{"formula": "clean (10-10) surface of wurtzite ZnO", "case": "surface Zn atom (bonded to 3 O, and to Cl of the adsorbate; 0.1 Å above the adsorbate-free surface's top heavy atom; one of 3 alike) beside reacted MoO2Cl2 (split into ClMoO2 (on O and Zn) and Cl (on Zn)), coverage 0.75 per nm²", "xc": "r2SCAN+rVV10", "remark": "other products may be lower", "shortest Zn-O bond distance [Å]": 1.95, "longest Zn–O bond length [Å]": 2.01, "Zn–Cl(ads) bond length [Å]": 2.33}